Formula, Space group, Case, Method, Remark, Result
Ni2Al3, #164, "off-center O on the Al site, Al (1a) site", PBEsol, not checked against measurements, "relative formation energy of O (most stable site = 0) under extreme Ni-rich conditions, at which a native defect forms at no energy cost 3.07 eV; relative formation energy of O (most stable site = 0) under extreme Al-rich conditions, at which a native defect forms at no energy cost 4.60 eV; formation energy relative to the most stable O site, at the midpoint of the chemical potential range 3.83 eV"
α-quartz silica, #154, "silicon-site gallium adjacent to oxygen-site nitrogen, net charge 0, spin quantum number 1, approx. C1 local symmetry", r²SCAN on HSE06 geometries, -, total gallium spin population -0.01 electrons; total nitrogen spin population 1.78 electrons; total oxygen spin population 0.22 electrons; total silicon spin population 0.01 electrons
polar tetragonal (P4mm) BaTiO3(001) slab between the (001) faces of two short-circuited platinum electrodes, -, "21 cation planes thick, ending in TiO2, fcc Pt strained to fit the film, abrupt single-domain model, planes counted from the interface that the polarization points away from", r²SCAN+rVV10, not checked against measurements, out-of-plane polar cation–anion displacement δ_z in cation plane 7 0.12 Å; out-of-plane polar cation–anion displacement δ_z in cation plane 8 0.10 Å; out-of-plane polar cation–anion displacement δ_z in cation plane 9 0.12 Å; out-of-plane polar cation–anion displacement δ_z in cation plane 10 0.10 Å; out-of-plane polar cation–anion displacement δ_z in cation plane 11 0.12 Å; out-of-plane polar cation–anion displacement δ_z in cation plane 12 0.10 Å
the aqueous equilibrium [Zn(NH3)(H2O)5]²⁺ ⇌ [Zn(NH3)(OH)(H2O)3]⁺ + H2O + H⁺, -, -, PBE0-D3(BJ)/SMD//B3LYP-D4 with no outer waters and a literature proton hydration energy, the same calculation in ωB97M-V/SMD missed its lab check; the method's mean absolute error on like measurements is 4.1 log units, pK_a at 25 °C 8.8
clean (110) facet of rutile-structured GeO2, -, "etch step *Ge + *OH + HF(g) → *Ge-F + H2O(g) (HF turning OH into H2O; once the site has reacted with 1 HF), surface unit cell of 1.07 nm²", HSE06-D3(BJ)//r²SCAN+rVV10, not checked against measurements; sensitive to the slab's thickness, "reaction barrier with respect to the adsorbed reactant 0.13 eV; transition-state energy vs. reactants at infinite separation -0.38 eV; E_a,rev (from the adsorbed products) 0.12 eV"
the gas-phase reaction GeH3Cl → GeH2 + HCl, -, -, transition-state theory on CCSD(T)//PBE0-D3(BJ), not checked against measurements, log10 of the HPL rate constant k∞ in s⁻¹ at 200 °C -11.2; log10 of the HPL rate constant k∞ in s⁻¹ at 300 °C -6.7; log10 of the HPL rate constant k∞ in s⁻¹ at 400 °C -3.6
otherwise hydrogen-terminated silicon (001)-(2×1) with one germanium atom just below the adsorption site, -, "reaction Cl* + H* → HCl(g) (recombinative desorption) at the two atoms of one dimer (Si-Cl and Si-H), surface cell area 2.36 nm²", ωB97M-V//r²SCAN+rVV10 with a CCSD(T) cluster correction, r2SCAN+rVV10 missed its lab check on barriers; no saddle was found, activation energy 3.04 eV
*CCN → *C2 + *N over Ir(111), -, -, RPBE//rev-vdW-DF2, not checked against measurements, "surface reaction energy ΔE, each adsorbate in its own cell 1.05 eV"
InGaZnO4 in a low-density amorphous state at 5.24 g/cm³, -, "Ga atom (bonded to 4 O; 3.50 Å from the defect) at an O vacancy holding two H (charge +2; as one H on metal and a hydroxyl; the missing O was bonded to 1 In, 1 Ga and 1 Zn; nearest metals Ga at 1.6 Å, Zn at 2.0 Å, Zn at 3.0 Å, In at 3.0 Å and In at 3.6 Å)", LAK on r²SCAN geometries, such values missed their lab check; a learned potential made the glass, quadrupole interaction constant C_Q of the ⁷¹Ga nucleus 9.1 MHz
S substituting for Co at the coincidence interface of Si-terminated CoSi2(111) with β-Si3N4(0001), -, "areal solute density 1/0.49 nm⁻², commensurate 4:1 surface cells, θ = 0°, ε(Si3N4) = -1.2%, -1.2%", r2SCAN, "not checked against measurements; an idealized interface, with no sites tried inside the Si3N4", energy of the solute at its most stable segregation site minus that on a substitutional site in bulk CoSi2 -0.79 eV
gaseous Zn(nBu)⁻, -, "singlet, anion of: butylzinc", ωB97X-D3(BJ), -, Zn–C interatomic distance (central atom to ligand) 2.178 Å
gallium phosphide, #216, "Al substituting for Ga at the (111) coherent twin boundary, ortho-twin, in the 0 charge state", r²SCAN (VASP), not checked against measurements, "E_seg at the site nearest the fault plane, negative for binding 0.000 eV; minimum segregation energy among sites near the fault, negative if attractive -0.008 eV"